Simulation summary

At the DFT (r2SCAN) level, tetragonal Y3Pt12Zn in P4/mmm, No. 123 shows a mean Bader charge (Y) of 1.80 e, a mean Bader charge (Pt) of -0.51 e and a mean Bader charge (Zn) of 0.78 e.